Calculated properties

Compound & Symmetry & System & Method & Remark & Result \\
\hline
VNbHf2O8 & Cmm2, no. 35 & - & DFT (LDA) & doubtful & DOS within ~0.4 eV of E_F 0.330 states/eV per atom; spin polarization near the Fermi level 90.59 % \\
AlB2As3 & P-3m1, no. 164 & 4.5 GPa & PBE+D3(BJ) & - & DOS within ~0.4 eV of E_F 0.335 states/eV per atom \\
CoLi4F7 & F-43m, no. 216 & - & DFT-PBE & doubtful & DOS within ~0.4 eV of E_F 0.326 states/eV per atom; spin polarization near the Fermi level -96.55 % \\
Cu3InO2 & Pmma, no. 51 & - & TPSS & - & DOS within ~0.4 eV of E_F 0.159 states/eV per atom \\